formula & space group & case & functional & remark & result \\
\hline
MoReSe$_{4}$ & - & 2D sheet & PBE & - & density of electronic states g(E) within roughly 0.2 eV on either side of the Fermi level 0.476 states/eV per atom \\
Fe$_{2}$PtPdNi$_{4}$ & Pmmm & +2% biaxial strain parallel to (001) & PBEsol & - & density of electronic states g(E) within roughly 0.2 eV on either side of the Fermi level 0.822 states/eV per atom; electron spin polarization in an energy window around E$_{F}$ -62.23 %; maximum site-projected spin moment 3.005 μB; E$_{strained}$ − E$_{unstrained}$ 7.727 meV atom⁻¹; average in-plane stress (tensile positive) 5.002 GPa \\
HfWC2 & R-3m & +1% uniaxial strain along [1-100] & PBE & - & density of electronic states g(E) within roughly 0.2 eV on either side of the Fermi level 0.286 states/eV per atom; mean Fermi speed 5.991 10⁵ m/s; E$_{strained}$ − E$_{unstrained}$ 1.657 meV atom⁻¹; uniaxial stress (tension positive) 4.707 GPa \\
Mo2Rh3 & P-3m1 & - & WC & - & density of electronic states g(E) within roughly 0.2 eV on either side of the Fermi level 1.314 states/eV per atom \\
In2BPSb2 & Imm2 & - & PBEsol & doubtful & density of electronic states g(E) within roughly 0.2 eV on either side of the Fermi level 0.128 states/eV per atom \\
PbZnO$_{2}$ & R$\bar{3}$m & - & LDA & doubtful & density of electronic states g(E) within roughly 0.2 eV on either side of the Fermi level 0.035 states/eV per atom \\
Co$_{2}$FeAl & Cmmm & - & PBE+D2 & doubtful & density of electronic states g(E) within roughly 0.2 eV on either side of the Fermi level 0.312 states/eV per atom; electron spin polarization in an energy window around E$_{F}$ 33.33 % \\
BaCd$_{2}$Sb$_{2}$ & P$\bar{3}$m1 & - & RPBE+D3 & doubtful & density of electronic states g(E) within roughly 0.2 eV on either side of the Fermi level 0.036 states/eV per atom \\
NbSiC2 & P3m1 & +2.4% biaxial strain in the (11-20) plane & r2SCAN & - & density of electronic states g(E) within roughly 0.2 eV on either side of the Fermi level 0.234 states/eV per atom; E$_{strained}$ − E$_{unstrained}$ 18.59 meV atom⁻¹; average in-plane stress (tensile positive) 9.988 GPa \\
NaGaSSe & - & 2D sheet, using the InGaSSe cell parameters & PBE+SOC & - & density of electronic states g(E) within roughly 0.2 eV on either side of the Fermi level 1.371 states/eV per atom \\
In3AlSb4 & Pmmm & - & rSCAN & - & density of electronic states g(E) within roughly 0.2 eV on either side of the Fermi level 0.436 states/eV per atom \\
Ba2TiRuO6 & I4/mmm & on the lattice of Sr2TiRuO6 & r2SCAN & doubtful: the cells may be in different spin or electronic states, so their differences needn't come from the stated change & density of electronic states g(E) within roughly 0.2 eV on either side of the Fermi level 0.631 states/eV per atom \\